Calculated properties

ordered Hf1.5Zr0.5NbN3 (P3m1, trigonal)
functional: rSCAN
remark: doubtful: it includes the strain energy of another functional's geometry
ΔEf: -1.71 eV per atom